DFT results

- Al(001) (#213), 6.9 Å thin film: r2SCAN+D4 electronic DOS in a window of about ±0.2 eV centered on the Fermi energy 0.416 states/eV per atom
- MgZr2Au3, (101)-oriented slab, ~12 Å thick ({301} of the parent tetragonal lattice): optPBE-vdW electronic DOS in a window of about ±0.2 eV centered on the Fermi energy 0.824 states/eV per atom